Simulation summary

Task: estimate the HISS result for interstitial Cl near the interface of amorphous SiO2 on amorphous InGaZnO4 (0.1 Å into the amorphous InGaZnO4 from interface 2, bonded to 1 O at charge +1, bonded to 1 In + 1 Si at charge -1) (remark: one site in one model; a metastable level in HSE06; the same calculation in HSE06 missed its lab check).
Answer: transition level above valence band of amorphous InGaZnO4 (+1/0) 2.48 eV and transition level above valence band of amorphous InGaZnO4 (0/-1) 1.33 eV